Calculated properties

a near-interfacial germanium vacancy in a SiO2/Si0.75Ge0.25 heterostructure ((110) orientation, Si0.75Ge0.25 strained to match Si) (4.8 Å deep in Si0.75Ge0.25 from interface 1, site coordinated by 1 Ge and 3 Si) was studied in r2SCAN (remark: one site in one model; one charge is only metastable; the defect moves or rebonds away from this site; its rebonding leaves an atom further out short of a bond; not converged with the cell's size; the same calculation in HSE06 missed its lab check), where its transition level above valence band of Si0.75Ge0.25 (-2/-3) equals 0.81 eV and its transition level above valence band of Si0.75Ge0.25 (-3/-4) equals 0.95 eV.